Formula  Symmetry  Case  Method  Remark  Result
Au-In-Ag compound Au2In3Ag  #115  -  DFT (PBEsol)  -  average DOS within approximately ±0.2 eV of the Fermi level 0.363 states/eV per atom; ħω_p (directional average) 7.201 eV; basal-plane Drude plasma energy ħω_p 7.360 eV; ħω_p,c 6.873 eV; bulk resistivity × MFP, directional mean 10.93 10⁻¹⁶ Ω m²; basal-plane resistivity scaling figure of merit (ρ0λ) 10.57 10⁻¹⁶ Ω m²
Ti-Ir-Co-Al compound TiIrCoAl  #216  under an applied pressure of 4 GPa  MS-PBEl  -  average DOS within approximately ±0.2 eV of the Fermi level 0.265 states/eV per atom; average Fermi velocity 4.626 10⁵ m/s; DOS spin polarization near EF 99.99 %; maximum spin magnetic moment on a single atom 1.227 μB
Ti3NbCN3  Pmm2  on the lattice of Ti3VCN3  DFT-LDA  -  average DOS within approximately ±0.2 eV of the Fermi level 0.359 states/eV per atom
Pd-In compound PdIn2  #123  -  LAK  -  average DOS within approximately ±0.2 eV of the Fermi level 0.371 states/eV per atom; average Fermi velocity 10.13 10⁵ m/s
Ba-Au-Zn compound BaAuZn2  #166  with the lattice vectors of BaPdZn2  HSE06 hybrid DFT  -  average DOS within approximately ±0.2 eV of the Fermi level 0.513 states/eV per atom; average Fermi velocity 6.169 10⁵ m/s
Nb3Rh  Pm-3n  -  TPSS  -  average DOS within approximately ±0.2 eV of the Fermi level 0.771 states/eV per atom
HfNbSe4 (hafnium niobium selenide)  #10  -  HSE06+D3(BJ)  -  average DOS within approximately ±0.2 eV of the Fermi level 0.321 states/eV per atom
TiSnSe4  C2/m  -1.2% biaxial strain in the (100) plane  r²SCAN+D3(BJ)  -  average DOS within approximately ±0.2 eV of the Fermi level 0.245 states/eV per atom; energy difference ΔE with respect to the unstrained lattice 2.020 meV atom⁻¹; mean in-plane stress σ∥ (positive = tensile) -1.173 GPa
Mg2ScSn  P4/mmm  at 6 GPa  LAK  -  average DOS within approximately ±0.2 eV of the Fermi level 0.318 states/eV per atom; average Fermi velocity 7.352 10⁵ m/s
CGe2Si  #115  under an applied pressure of 6 GPa  r2SCAN meta-GGA  -  average DOS within approximately ±0.2 eV of the Fermi level 0.040 states/eV per atom
ordered Sr0.5Ca0.5ZnSn  #156  -  r2SCAN meta-GGA  doubtful: it relaxed to a cell whose proportions differ from the given one's by over 8%  average DOS within approximately ±0.2 eV of the Fermi level 0.175 states/eV per atom
TaO (tantalum oxide)  #129  [001] axis strained uniaxially by +1.2%  optPBE-vdW  -  average DOS within approximately ±0.2 eV of the Fermi level 0.664 states/eV per atom; average Fermi velocity 3.872 10⁵ m/s
La-Hg compound La3Hg2  #139  -  DFT (PBEsol)  -  average DOS within approximately ±0.2 eV of the Fermi level 1.132 states/eV per atom; GH 19.41 GPa; E_Hill 49.79 GPa; single-crystal elastic constant C11 54.58 GPa; single-crystal elastic constant C12 27.22 GPa; single-crystal elastic constant C13 31.91 GPa
Ru2Rh  C2/c  -  r²SCAN+rVV10  -  average DOS within approximately ±0.2 eV of the Fermi level 0.838 states/eV per atom
Ag-Hg-Ga compound AgHg2Ga  #160  -  optB88-vdW  -  average DOS within approximately ±0.2 eV of the Fermi level 0.305 states/eV per atom; average Fermi velocity 8.764 10⁵ m/s
ScZr3C  Pm-3m  -  DFT (PBEsol)  -  average DOS within approximately ±0.2 eV of the Fermi level 1.024 states/eV per atom; GH 65.02 GPa; E_Hill 166.1 GPa; single-crystal elastic constant C11 220.2 GPa; single-crystal elastic constant C12 76.73 GPa; single-crystal elastic constant C44 60.90 GPa
As2In4NP  #160  [1-100] axis strained uniaxially by -2%  DFT-LDA  -  average DOS within approximately ±0.2 eV of the Fermi level 0.095 states/eV per atom; energy difference ΔE with respect to the unstrained lattice 2.135 meV atom⁻¹; uniaxial stress σ (positive in tension) -1.484 GPa
Y2TiInN (yttrium titanium indium nitride)  #123  with the lattice vectors of Y2HfInN  r²SCAN+SOC  -  average DOS within approximately ±0.2 eV of the Fermi level 0.406 states/eV per atom; maximum spin magnetic moment on a single atom 1.203 μB; largest single-atom μ_orb (magnitude) 0.025 μB
Zn3CoN (zinc cobalt nitride)  #123  [001] axis strained uniaxially by -1%  LAK  -  average DOS within approximately ±0.2 eV of the Fermi level 0.254 states/eV per atom; DOS spin polarization near EF -16.94 %; maximum spin magnetic moment on a single atom 1.102 μB
Ba-Sr-Na compound Ba2SrNa  #99  -  HSE06 hybrid DFT  -  average DOS within approximately ±0.2 eV of the Fermi level 1.047 states/eV per atom; average Fermi velocity 2.332 10⁵ m/s
BaO6Sb2  #123  +1% (001) biaxial strain  MS1  -  average DOS within approximately ±0.2 eV of the Fermi level 0.243 states/eV per atom; energy difference ΔE with respect to the unstrained lattice 2.495 meV atom⁻¹; mean in-plane stress σ∥ (positive = tensile) 3.038 GPa
Hf3VC4 (hafnium vanadium carbide)  #221  -  MS-PBEl  -  average DOS within approximately ±0.2 eV of the Fermi level 0.303 states/eV per atom
BaRh2As2 (barium rhodium arsenide)  #139  with the lattice vectors of BaRh2P2  HISS  -  average DOS within approximately ±0.2 eV of the Fermi level 0.363 states/eV per atom
Ga2InSb2 (gallium indium antimonide)  #164  -  r²SCAN+SOC  -  average DOS within approximately ±0.2 eV of the Fermi level 0.380 states/eV per atom